Simulation summary

carbon tetrabromide (Fdd2); v2-sregTM; calculated lowest direct band-gap energy E_dir: 2.887 eV
Cs2AgAuSe2 (P-6m2); HSE12; calculated lowest direct band-gap energy E_dir: 0.289 eV
Ca2GeO4 (I4/mmm), at 16 GPa; HSE; calculated lowest direct band-gap energy E_dir: 6.675 eV; direction-averaged hole mass mh (harmonic mean): 1.169 m0
C4Se6 (P2_1/c), at 4 GPa; PBE0; calculated lowest direct band-gap energy E_dir: 2.244 eV
HgTlN3O6 (R3); mTASK; calculated lowest direct band-gap energy E_dir: 2.910 eV
HgB2GeO6 (R-3); HSE; calculated lowest direct band-gap energy E_dir: 4.098 eV
BaSrGa4O8 (P1), on the lattice of BaSrAl4O8; r²SCAN; calculated lowest direct band-gap energy E_dir: 3.841 eV
In3Al2BP6 (P3m1); HSE; calculated lowest direct band-gap energy E_dir: 0.595 eV; direction-averaged hole mass mh (harmonic mean): 0.291 m0
Hg3Zn2S2Te3 (Imm2); r²SCAN (remark: doubtful: the gap is so narrow that the bands may be crossed or inverted); calculated lowest direct band-gap energy E_dir: 0.099 eV
K2SnAs2 (Ibam); SCAN; calculated lowest direct band-gap energy E_dir: 1.380 eV
AlInCr2O8 (P-3m1); r²SCAN; calculated lowest direct band-gap energy E_dir: 1.268 eV
SrPdBr6 (R-3); DD-PBE0; calculated lowest direct band-gap energy E_dir: 2.016 eV